First-principles data

At the HSE06 on r2SCAN+rVV10 geometries level, a free-standing (001) slab of tetragonal (P42/nmc) ZrO2 with 6 cation layers (orientation given for a 3.6 × 3.6 × 5.2 Å bulk cell, each surface carrying 1 adsorbed HF per 26 Å²) (remark: not checked against measurements; the film left that phase as it relaxed, and what it became depends on the search; sensitive to the arrangement of H) shows an absolute difference in E_vac between the top and bottom surfaces of 0.00 eV.
According to r2SCAN+rVV10, a substrate-free HfO2 film 4 cation layers thick, cut parallel to the (110) plane of the non-polar Pbcn crystal (orientation given for a 4.9 × 5.7 × 5.2 Å bulk cell, each surface carrying 2 adsorbed H2O per 39 Å²) (remark: not checked against measurements; sensitive to the arrangement of H) has an absolute difference in E_vac between the top and bottom surfaces of 0.01 eV and an ionisation energy change ΔIE from the bare film (bulk band-edge reference, two-face average) of 0.33 eV.
At the HSE06 on r2SCAN+rVV10 geometries level, a freestanding (010)-oriented monoclinic Hf0.5Zr0.5O2 (P21/c) thin film with a thickness of 6 cation layers (alternating planes of hafnium and zirconium, uptake of 2 HF per 27 Å² cell on each face) (remark: not checked against measurements; sensitive to the arrangement of H) shows an absolute difference in E_vac between the top and bottom surfaces of 0.02 eV and an ionisation energy change ΔIE from the bare film (bulk band-edge reference, two-face average) of -0.55 eV.